formula; system; theory; remark; Co 2p3/2 core-electron binding energy (CEBE) from E_F on a scale anchored to one measured line [eV]
bare Co(0001); "surface Co atom (bonded to 9 Co, and to Cl of the adsorbate; 0.1 Å above the adsorbate-free surface's top heavy atom; one of 5 alike) beside the adsorbed product of the step MoO2Cl* → MoO2* + Cl* (earlier: MoO2Cl2 dissociates at its bond to Cl), coverage 1.19 per nm²"; PBEsol ΔSCF on r2SCAN+rVV10 geometries; "its lab check passed, but had no case like this; its calibration, in a metal, may not carry over; the product may have lower forms; about the mean of a spin-split line"; 778.16